Within vdW-DF-C09, iron nickel titanium oxide (FeNiTi₂O₆) in R3 is found to have a magnetic moment of 0.60 μB per atom.
CuInSn in F-43m was studied in PET-OMat-S (machine-learned potential), where its formation energy equals -0.01 eV per atom.
Within LDA, titanium triselenide in Cmcm is found to have a volume of 20.4 Å³ per atom.
In the lab, unstrained Li3GaN2 (cubic, Ia-3) shows a band gap of 4.15 eV. Within DD-RSH-CAM+SOC, lithium gallium nitride in Ia-3 ((110) biaxial strain, ε = -3%) is found to have a calculated band gap of 4.49 eV.